{"formula": "Fe3Al2Si", "sg": "P63/mmc", "xc": "r²SCAN", "plasma frequency [eV]": 2.05, "rms Fermi velocity [×10⁵ m/s]": 2.37, "resistivity times mean free path [×10⁻¹⁶ Ω m²]": 30.3, "lowest plasma frequency [eV]": 2.01, "highest plasma frequency [eV]": 2.11, "resistivity times mean free path along best axis [×10⁻¹⁶ Ω m²]": 27.6}
{"formula": "MgInMoF6", "sg": "P-31c", "xc": "r2SCAN+U shifted to the HSE06 gap", "refractive index at 589 nm (across c)": 1.68, "refractive index at 589 nm (along c)": 1.65}